Simulation summary

compound; space group; system; theory; remark; result
CuSiSbTe; R3m; -; r²SCAN+rVV10; -; net magnetic moment 0.00 μB/atom
Zr₂Ti₂C₃; R-3m; -; r2SCAN; -; volume 13.3 Å³/atom
Cu₃SbTe₄; I-42m; -; r²SCAN+rVV10; -; volume 27.4 Å³/atom
InAlO2; R-3m; interstitial Cl; r2SCAN; with one O atom pushed out of its site; volume that one added Cl atom takes up 29.0 Å³